Simulation summary

crystal & system & method & remark & Bader charge on the attacked P atom [e] & Bader charge q(O) of the leaving atom [e] & q$_{Bader}$(O of the molecule) [e] & partial charge (Bader) on the transferred H [e] \\
\hline
phosphosilicate glass with one P to eight Si (modelled as Si32P4O74) & reaction P-O + H2O → P-OH + H-O of one molecule with one P-O bond, at one 1.54 Å bond picked as typical, with the attacked P bonded to 4 O, and the leaving O to 1 P and 1 Si at an angle of 157° to the bond, at the transition state & r2SCAN+rVV10 & the glass is a bond-switching model; the highest of 2 saddles; the H passes by way of another atom; a higher saddle may lie on the way & 3.74 & -1.48 & -1.40 & 0.64 \\